When CrYO<sub>3</sub> (R-3c) (-1.5% biaxial strain in the (0001) plane) is calculated with B3LYP, the theoretical E<sub>g</sub>^dir is 4.484 eV and the maximum local spin moment is 2.343 μB. When unstrained CrYO3 (orthorhombic perovskite, Pnma) is measured, the ordered moment is 3 μB (for Cr, neutron diffraction).